At the DFT-PBEsol level, GaAlN2 (P4/mmm) (+0.75% uniaxial strain along [110]) shows a vt (polycrystal) of 5.585 km/s and an elastic-constant Debye temperature TD of 885.6 K.

At the DFT-PBEsol level, ordered ZnTe₀.₂₅S₀.₇₅ (P-43m) shows a vt (polycrystal) of 2.559 km/s and an elastic-constant Debye temperature TD of 307.4 K.

At the PET-OMAD-S (machine-learned potential) level, ordered MgAgSb₀.₇₅As₀.₂₅ (P-43m) shows a vt (polycrystal) of 1.366 km/s and an elastic-constant Debye temperature TD of 164.9 K.

At the PET-OMAD-S (machine-learned potential) level, RhPd (P4/mmm) shows a vt (polycrystal) of 2.874 km/s and an elastic-constant Debye temperature TD of 397.6 K.

According to PET-OMAD-S (machine-learned potential), Y2HfB6 (R-3m) has a vt (polycrystal) of 4.924 km/s and an elastic-constant Debye temperature TD of 722.1 K.

According to DFT-PBEsol, ordered AlP₀.₅As₀.₅ (P3m1) ((0001)-plane biaxial strain: +3.6%) has a vt (polycrystal) of 3.701 km/s and an elastic-constant Debye temperature TD of 430.6 K.

According to DFT (LDA), MoNb (Pm-3m) has a vt (polycrystal) of 3.062 km/s and an elastic-constant Debye temperature TD of 406.1 K. In the lab, Nb0.5Mo0.5 (alloy, bcc, Im-3m) shows a Debye temperature of 380 K (calorimetric).

According to DFT-PBEsol, beta-cristobalite silica (I-42d) ((001)-plane biaxial strain: +2.25%) has a vt (polycrystal) of 3.651 km/s and an elastic-constant Debye temperature TD of 472.1 K. Measurements on unstrained SiO2 (amorphous) find a transverse speed of sound of 3.8 km/s (298 K). Measurements on unstrained SiO2 (hexagonal, P3121) find a Debye temperature of 602 K (from elastic constants, from elastic data).

According to DFT (LDA), In2AlP2As (I-4m2) has a vt (polycrystal) of 2.779 km/s and an elastic-constant Debye temperature TD of 321.2 K.

According to PET-MAD-S 1.6 (machine-learned potential), ordered Sr₀.₇₅Ca₀.₂₅S (Pm-3m) has a vt (polycrystal) of 3.279 km/s and an elastic-constant Debye temperature TD of 362.1 K.

According to DFT-PBEsol, AlBNAs (R3m) (under uniaxial strain of -1% in the [0001] direction) has a vt (polycrystal) of 4.933 km/s and an elastic-constant Debye temperature TD of 705.4 K.

According to DFT-PBEsol, titanium dioxide(B) (C2/m) has a vt (polycrystal) of 4.144 km/s and an elastic-constant Debye temperature TD of 608.9 K. Measurements on TiO2 (rutile, P42/mnm) find a transverse speed of sound of 5.137 km/s (single crystal, 298 K, Hill average from single-crystal constants, ultrasonic pulse) and a Debye temperature of 740 K (298 K, calorimetric, heat capacity).

According to PET-OMAD-S (machine-learned potential), AgNaCl₂ (P4/mmm) has a vt (polycrystal) of 1.837 km/s and an elastic-constant Debye temperature TD of 223.6 K.

According to DFT-PBEsol, CuPt-ordered InGaP2 (R3m) has a vt (polycrystal) of 2.978 km/s and an elastic-constant Debye temperature TD of 348.4 K.

At the PET-OMAD-S (machine-learned potential) level, Mg8SnSi3 (Pm-3m) shows a vt (polycrystal) of 3.783 km/s and an elastic-constant Debye temperature TD of 443.5 K.

According to DFT-PBEsol, zinc-blende ZnSe (under uniaxial strain of -1.6% in the [001] direction) has a vt (polycrystal) of 2.305 km/s and an elastic-constant Debye temperature TD of 273.1 K. Measurements on unstrained ZnSe (F-43m) find a transverse speed of sound of 2.46 km/s. Measurements on unstrained ZnSe (zincblende, F-43m) find a Debye temperature of 271 K (calorimetric, low-temperature limit).